Simulation summary

Crystal	Theory	Result
CuAu(101) in contact with quartz-structured GeO$_{2}$(0001)	r²SCAN+rVV10 with HSE06 band edges	electron barrier 0.550 eV
orthorhombic Sb$_{2}$S$_{3}$(100) on a rhombohedral LaAlO$_{3}$(10-14) substrate	r²SCAN+rVV10	work of separation 0.667 J/m²; shortest distance across 2.29 Å; interface dipole 0.155 eV
Im-3m Nb(110) on I-43m Pd16S7(110)	r²SCAN+rVV10	work of separation 4.24 J/m²; shortest distance across 2.50 Å; contact potential 0.0123 eV
P42/ncm AuI(001) on Fd-3m Ge(100)	r²SCAN+rVV10 with HSE06 band edges	valence offset (film less substrate) -1.28 eV; conduction offset (film less substrate) 0.149 eV